Task: estimate the r2SCAN+rVV10 result for the (001) surface of LiScU2O4Cl8 (P-1).
Answer: ionization potential (semilocal DFT) 8.17 eV and CBM depth below vacuum (semi-local functional) 6.22 eV

Q: What does DFT (r2SCAN) give for Li13W15N28 (C2/m)?
A: The shear modulus G is 122 GPa and the modulus of elasticity is 305 GPa.

Task: estimate the DFT (r2SCAN) result for a (310)-oriented tetragonal CsCu₂NbO₄ surface (I4/mcm).
Answer: E_vac − E_VBM 4.04 eV

Task: estimate the DFT (r2SCAN) result for cubic Zr₄Pd₃CuPb₄ (P-43m).
Answer: net magnetic moment μ 0.00 μB/atom